DFT results

Compound & Space group & Case & Theory & Remark & Result \\
\hline
HfZr4O10 & No. 139 & -2.25% (001) biaxial strain, out-of-plane dimension fixed & DFT-PBEsol & - & mean distance to the nearest neighbour 2.155 Å; shortest distance from O to its first shell of neighbours 2.148 Å; longest distance from O to its first shell of neighbours 2.161 Å \\
ceria (CeO2) & - & +2% (111) biaxial strain, out-of-plane dimension fixed & DFT-PBEsol & - & mean distance to the nearest neighbour 2.339 Å; shortest distance from Ce to its first shell of neighbours 2.339 Å; longest distance from Ce to its first shell of neighbours 2.378 Å \\
K2O6IBr & No. 8 & - & DFT-PBEsol & doubtful & mean distance to the nearest neighbour 1.980 Å \\
ZrPtGe2 & No. 31 & under +4.5% shear between [010] and [100] & DFT-PBE & - & mean distance to the nearest neighbour 2.574 Å; shortest distance from Ge to its first shell of neighbours 2.522 Å; longest distance from Ge to its first shell of neighbours 3.261 Å \\
Pt2ZnCoO4 & No. 10 & -3% (100) biaxial strain, out-of-plane dimension fixed & DFT-PBEsol & - & mean distance to the nearest neighbour 1.877 Å; shortest distance from Co to its first shell of neighbours 1.832 Å; longest distance from Co to its first shell of neighbours 1.852 Å \\
HfTiN2 & No. 187 & -3% (11-20) biaxial strain, out-of-plane dimension fixed & DFT-PBEsol & - & mean distance to the nearest neighbour 2.101 Å; shortest distance from Hf to its first shell of neighbours 2.157 Å; longest distance from Hf to its first shell of neighbours 2.180 Å \\
cubic perovskite CsPbF3 & - & +1.5% (001) biaxial strain, out-of-plane dimension fixed & DFT-PBE & - & mean distance to the nearest neighbour 2.673 Å; shortest distance from Cs to its first shell of neighbours 3.491 Å; longest distance from Cs to its first shell of neighbours 3.517 Å \\
WMo2 & No. 69 & +1.5% (001) biaxial strain, out-of-plane dimension fixed & DFT-PBE & - & mean distance to the nearest neighbour 2.759 Å; shortest distance from W to its first shell of neighbours 2.762 Å; longest distance from W to its first shell of neighbours 2.786 Å \\